First-principles data

FeInGaO4 (P2/m), O self-interstitial
functional: r2SCAN+U
binding energy of an extra oxygen atom to the host lattice: 1.01 eV
relaxation volume Ω_rel of an interstitial oxygen atom: 8.9 Å³
change in total magnetic moment of the cell on adding one O atom: 0.00 μ_B

KCuTeO5 (P21/m), (011) surface
functional: r2SCAN+rVV10
remark: may be polar
γ_surf: 0.65 J/m²

KCuP2S6 (I4/mcm), nonmagnetic calculation
functional: DFT (r2SCAN)
mass per unit volume: 2.10 g cm⁻³
cohesive energy of the solid: 3.38 eV/atom

Sc17RuTaMo2O36 (P1)
functional: DFT (r2SCAN)
mass per unit volume: 4.71 g cm⁻³
formation energy with respect to competing phases: 19 meV per atom
cohesive energy of the solid: 6.87 eV/atom

WTeSe (P31c), (10-12) surface plane
functional: r2SCAN+rVV10
remark: perhaps lowered by a distortion
γ_surf: 0.78 J/m²

CuMg2AlTe4 (I-4), (110) surface plane
functional: DFT (r2SCAN)
γ_surf: 0.60 J/m²

NbNi8 (I4/mmm)
functional: DFT (PBEsol)
bulk modulus: 232 GPa

SnGe2F8 (P2_1/c)
functional: r2SCAN+rVV10
net magnetization: 0.00 μB per atom